formula, symmetry, system, functional, result
HfI4, P-1, "neutral H interstitial, 30-atom cell", PBEsol, total magnetization of the cell 1 μ_B; largest local magnetic moment (spin contribution) 0.393 μ_B
NiPdAl2Pb2, P-4m2, -, r2SCAN, volume 19.8 Å³ per atom